At the optB88-vdW//rev-vdW-DF2 level, the reaction Co(EtCp)* → Co(cyclo[C(CHCH3)CHCHCHCH])* + H* on Si-terminated CoSi2(111) (remark: the same calculation in rev-vdW-DF2 missed its lab check) shows an activation energy from the adsorbed reactant of 1.10 eV.
According to r²SCAN+rVV10, the reaction O-H* + RuCpEt(CO)2 → O-RuEt(CO)2* + CpH (RuCpEt(CO)2 = dicarbonyl(cyclopentadienyl)(ethyl)ruthenium) on amorphous Ta₂O₅ with 4.7 OH/nm² (A = 1.27 nm² per cell) (remark: this method missed its lab check on barriers; one patch of a glass that a learned potential made; the slab has a lower form) has a ΔE‡ (from the adsorbed state) of 1.41 eV and a transition-state energy relative to the separated reactants of 0.27 eV.
At the rev-vdW-DF2//r²SCAN+rVV10 level, the ligand transfer F* + TiCl4 → Cl* + TiFCl3, which hands Cl to a top La atom (originally bonded to 9 F) on (0001) LaF₃ surface (surface area of 1.33 nm² per cell) (remark: not checked against measurements; other bonds change too) shows an energy of reaction between the separated reactants and the separated products of -0.31 eV, a reaction energy with products still adsorbed, relative to the separated reactants of -1.25 eV and an E_des of the gaseous product of 0.94 eV.
According to transition-state theory on optB88-vdW//r²SCAN+rVV10, (1-ethyl-1,4-cyclohexadiene)(ethylbenzene)ruthenium adsorbed on a full inhibitor layer of 3-hexyne (bound by hexyne → C6H9* + ½ H2; 3.2 per nm²), less one molecule per cell, on bare Ru(0001) (1.57 nm² cell, gas at 10 Pa) (remark: not checked against measurements; with estimated vibrations) has a log10 of the equilibrium fractional coverage by the intact molecule at 250 °C, ignoring reactions of -7.8.
According to r²SCAN+rVV10, the etch step (*Si)SiH3 → *SiH + SiH2(g) (SiH2 leaving) on Si(111) with one H bonded to every outermost Si atom (surface area of 1.15 nm² per cell) (remark: a structure isn't fully relaxed) has a product-state length of the new Si-H bond of 1.50 Å.
At the HSE06 (partly with r²SCAN force constants) + T-matrix and Boltzmann transport level, substitutional Zr on the Zn site in indium gallium zinc oxide (space group R3m, no. 160) (ordered structure, charge state +2, phonon-carrier scattering neglected, defect concentration 1×10²⁰ cm⁻³, directionally averaged) (remark: the same calculation in r2SCAN missed its lab check on dopants that give free carriers; the defect's scattering is probably a little low; the real, disordered material conducts heat much less well) shows a κ_L (300 K, defect IFC perturbation only) of 22.7 W/(m·K).
At the RPBE level, Al substituting for W at the (112)[1-10] symmetric tilt grain boundary in C11b WSi2 (one solute atom per 0.82 nm²) (remark: not checked against measurements) shows a ΔW_sep per solute atom (Rice-Wang), solute at the most stable site of either fracture surface, negative for embrittlement of -1.52 eV.
At the r²SCAN-D4//ωB97X-D3(BJ) level, the gas-phase dissociation SiH2(SiMe3) → SiH(SiMe3) + H (remark: not checked against measurements) shows a dissociation energy at 0 K of 3.39 eV.
At the ωB97X-D3(BJ) level, gaseous SnI3⁺ (singlet, cation of: tin triiodide) shows a harmonic wave number ν̃ of vibration 1 of 6 in order of increasing energy of 54 cm^-1, a harmonic wave number ν̃ of vibration 2 of 6 in order of increasing energy of 54 cm^-1, a harmonic wave number ν̃ of vibration 3 of 6 in order of increasing energy of 73 cm^-1, a harmonic wave number ν̃ of vibration 4 of 6 in order of increasing energy of 183 cm^-1, a harmonic wave number ν̃ of vibration 5 of 6 in order of increasing energy of 288 cm^-1 and a harmonic wave number ν̃ of vibration 6 of 6 in order of increasing energy of 288 cm^-1.
At the ωB97M-V without VV10//ωB97X-D3(BJ) level, gaseous MgI(OH) (name: hydroxoiodomagnesium) (remark: not checked against measurements) shows a static electronic polarizability (α_xx + α_yy + α_zz)/3 of 9.15 Å^3.
At the CCSD(T)//ωB97X-D3(BJ) level, gaseous GeCl2I2 (name: dichlorodiiodogermane) shows a vertical ionization energy of 9.85 eV.
According to B2GP-PLYP-D3(BJ)//ωB97X-D3(BJ), the gas-phase dissociative ionization e⁻ + CoCp(CO)2 → Co(CO)2 + Cp⁺ + 2 e⁻ (remark: not checked against measurements; spin-contaminated) has a thermochemical onset at 0 K of 12.01 eV.
According to PBE0-D3(BJ)//ωB97X-D3(BJ), an intermediate species in the vapor-phase ligand exchange of NbBr₅ with AlH₃ producing NbHBr₄ and AlH₂Br (spin multiplicity 1, containing both the breaking and the forming bonds) (remark: not checked against measurements) has an enthalpy at 298 K with respect to the infinitely separated reactants of -136.2 kJ mol⁻¹.
At the LAK on r²SCAN geometries level, an O atom (bonded to 1 In, 1 Ga and 2 Zn; 3.93 Å from the defect) at interstitial H (charge +1; as a hydroxyl; nearest metals Zn at 2.4 Å, Ga at 2.5 Å, Zn at 2.7 Å, Zn at 2.7 Å and Zn at 2.7 Å) in amorphous indium gallium zinc oxide with an atomic ratio of In:Ga:Zn = 1:1:4 (remark: such values missed their lab check; a learned potential made the glass; includes a lasting rearrangement of the glass) shows a ¹⁷O QCC (C_Q) of 3.35 MHz.
According to optB88-vdW//rev-vdW-DF2, SiCl₂I₂/NiSi(111) with mixed Ni/Si termination (remark: the same calculation in rev-vdW-DF2 missed its lab check) has an adsorption energy, with more negative values meaning stronger binding of -0.78 eV and an energy of formation from HCl(g), SiH₄(g), HI(g) and H₂(g) of -3.73 eV.
At the HSE06 hybrid DFT level, substitutional F on the N site in yttrium aluminum nitride YAl₃N₄ (space group Cm, no. 8) (ordered-alloy cell, site 2a, Al coordination number 4, mean interatomic distance to these Al atoms 2.02 Å) (remark: this charge state isn't settled) shows a nearest-neighbour distance d_NN of F (neighbour: Al), charge +2 of 1.95 Å, an off-center distance of the F dopant, charge state +2 of 0.48 Å, a nearest-neighbour distance d_NN of F (neighbour: Al), charge 0 of 1.95 Å and an off-center distance of the F dopant, charge state 0 of 1.10 Å.
At the PBEsol on r²SCAN geometries level, Mo dissolved interstitially in a-SiCN:H with 39% H (q = 0, average of the lowest-energy sites of the cells) (remark: not checked against measurements; the glass is a bond-switching model; this method may prefer other sites) shows an E_sol (ref. bulk Mo) of 2.82 eV and a solution energy relative to a free molybdenum atom of -4.29 eV.
According to DD-r²SCAN, Cu at an interstitial site in wurtzite gallium nitride (most stable geometry for each charge state) (remark: not checked against measurements) has an Ω_rel for q = +1 with E_F at the valence-band maximum of 10.6 Å^3, a relaxation volume for q = +1, E_F at the CBM of 16.6 Å^3, a dE_f/dε_∥ ((001) biaxial strain, tension positive, charge state +1, E_F = E_VBM) of -248 meV/% and a strain derivative of the defect formation energy under uniaxial tension along [100], charge state +1, Fermi level at the VBM of -83 meV/%.
At the optB88-vdW//rev-vdW-DF2 level, Al(CH₃)₃ adsorbed on the Mo(110) surface precovered with 7.1 × 10^14 CH₃/cm² (in-plane cell area 1.12 nm²) (remark: the same calculation in rev-vdW-DF2 missed its lab check on clean surfaces) shows an adsorption energy, with more negative values meaning stronger binding of -0.67 eV.
According to B2GP-PLYP-D3(BJ)//ωB97X-D3(BJ), the electron-induced dipolar dissociation of gaseous HfF₄ into F⁻ and HfF₃⁺ (remark: not checked against measurements) has a thermochemical onset at 0 K of 11.62 eV.
According to r²SCAN+rVV10, a lone Zn atom on free-standing graphene with a N–O alternately co-doped double vacancy (4 rim atoms substituted) (in its adsorbed configuration) (remark: this method missed its lab check) has a normal distance to the central plane of the 2D layer of 1.05 Å.
At the LAK on r²SCAN geometries level, an O atom (neighbours Ga at 1.91 Å (which has 4 O), Zn at 2.04 Å (4 O), In at 2.14 Å (5 O), In at 2.21 Å (6 O); 3.8 Å from the defect) at an O vacancy (charge +2; the missing O was bonded to 2 In, 1 Ga and 1 Zn; nearest metals Ga at 2.3 Å, In at 2.3 Å, In at 2.5 Å, Zn at 2.7 Å and In at 3.6 Å) in amorphous indium gallium zinc oxide with an atomic ratio of In:Ga:Zn = 4:1:1 (remark: such values missed their lab check; a learned potential made the glass; includes a lasting rearrangement of the glass) shows a ¹⁷O QCC (C_Q) of 1.82 MHz and an electric-field-gradient (EFG) asymmetry η of 0.64.
According to scalar-relativistic Hartree-Fock, a neutral Zn atom interacting with a neutral I atom in vacuum (lowest-energy electronic solution found, head-on encounter, energy as E_CM) (remark: not checked against measurements) has a closest-approach distance at 1 eV of 2.013 Å, a closest-approach distance at 3 eV of 1.883 Å, a closest-approach distance at 10 eV of 1.660 Å, a closest-approach distance at 30 eV of 1.405 Å, a closest-approach distance at 100 eV of 1.120 Å and a closest-approach distance at 300 eV of 0.887 Å.
At the HSE06 hybrid DFT level, an O atom (bonded to 1 Si at 1.64 Å and 2 Hf at 2.15 to 2.23 Å; 2.2 Å from the defect's centre; 0.1 Å into the amorphous SiO2 from the interface) at an O vacancy with added 2 H (charge 0; 0.3 Å into the amorphous SiO2 from the interface) in a stack of monoclinic HfO₂(001)/amorphous SiO₂ stack (remark: one small model of the interface; atoms move off their sites) shows an oxygen partial atomic charge (IAO scheme, ground state) of -0.86 e.